Simulation summary

Formula & System & Functional & Remark & Result \\
\hline
W on Zn's site with added H near the interface of amorphous HfO2 on amorphous InGaZn4O7 & 0.3 Å into the amorphous HfO2 from interface 1 & HISS & one site in one model; the glass itself may hold the carrier; the passivant doesn't stay bonded at the defect; includes a wider rearrangement of the stack; the same calculation in HSE06 missed its lab check & (+5/+4) charge transition level above the a-InGaZn4O7 VBM 3.14 eV \\
nitrogen on the oxygen site with added hydrogen near the interface of a-Al2O3 on a-InGaZn4O7 & z = 0.3 Å into amorphous Al2O3, with z = 0 at interface 1 & HISS & one site in one model; a metastable level in HSE06; includes a wider rearrangement of the stack; an unsure charge correction; the same calculation in HSE06 missed its lab check & (+6/+5) charge transition level above the a-InGaZn4O7 VBM 1.44 eV; (+5/+4) charge transition level above the a-InGaZn4O7 VBM 1.18 eV; (+4/+3) charge transition level above the a-InGaZn4O7 VBM 1.13 eV \\